DFT results

Ca3Ga2Sn2SiO12 in No. 142 was studied in DFT-HSE06, where its net spin moment equals 0.0 μB per atom.
Within r²SCAN+rVV10, Ti3SnO8 in No. 71 is found to have a net spin moment of 0.0 μB per atom.
Within DFT-r2SCAN, Re4As6Se3 in No. 160 is found to have a net spin moment of 0.0 μB per atom.
L21 ScNi2Sn was studied in DFT-r2SCAN, where its net spin moment equals 0.0 μB per atom.
Within DFT-r2SCAN, Ho2HgPb3 in Cmmm (remark: 4f moments left out) is found to have a net spin moment of 0.0 μB per atom.
Tb4GaS3 in No. 221 was studied in DFT-r2SCAN (remark: 4f moments left out), where its net spin moment equals 0.0 μB per atom.
Within DFT-r2SCAN, LiTl4F5 in No. 87 is found to have a net spin moment of 0.0 μB per atom.
Within r²SCAN+U, BaCr3(P2O7)2 in No. 14 is found to have a net spin moment of 0.0 μB per atom.